Crystal, Space group, Method, Density ρ [g/cm^3], Energy relative to the most stable decomposition products [meV per atom], Atomisation energy per atom [eV/atom], Density of states at the Fermi level [per eV per atom]
Fe5Ni3, P4/mmm, DFT (r2SCAN), 8.27, 34, 4.71, 0.66
YPtAl, Pnma, DFT (r2SCAN), 8.78, -71, 5.71, 0.48